Computed values

| compound | symmetry | system | functional | result |
|---|---|---|---|---|
| monoclinic Ge₂Sb₄S₃Te₅ | Pm | - | rev-vdW-DF2 | a-axis length 6.986 Å; length of lattice vector b 4.129 Å; c 14.04 Å; calculated density 5.728 g/cm³; avg. NN distance rNN 2.787 Å; lattice angle β of the conventional cell 102.0 ° |
| orthorhombic NbWMo | Fmm2 | - | PET-OMat-S (machine-learned potential) | atomic volume 16.7 Å³/atom |
| rhombohedral LiCo₃Fe₃SiGe₃ | R3m | - | WC | DOS within ~0.4 eV of EF 0.804 states/eV per atom; spin polarization P close to the Fermi level -34.39 %; maximum site-projected spin moment 1.951 Bohr magnetons |
| tetragonal TaSiAs | P4/nmm | Nb_{Ta} center, on 1 of 8 sublattice sites | r²SCAN | a-axis length 3.504 Å; c 7.877 Å; mean dopant–neighbour distance over the 9 closest atoms 2.695 Å; relative change in mean atomic volume 0.057 % |
| (112̄0) hexagonal tungsten(VI) oxide surface | P6/mmm | thickness t = 12.3 Å | MACE-MPA-0 (machine-learned potential) | surface energy per unit area 1.19 J m-2 |
| orthorhombic InGaSe₂ | Pmn2₁ | two-dimensional (2D) nanosheet, 1 monolayer | MACE-MPA-0+D3(BJ) (machine-learned potential) | formation energy from the elements -0.49 eV per atom |
| ZnPS3 | C2/m | sheet, 2 layers | HSE06@PBE | ionization energy 6.70 eV |
| monoclinic Y₆ScAlN₈ | C2/m | C_{N} center (site 3 of 4), x_C = 6.25% | PBEsol | total spin magnetic moment of the cell 1.041 Bohr magnetons; maximum site-projected spin moment 0.259 Bohr magnetons |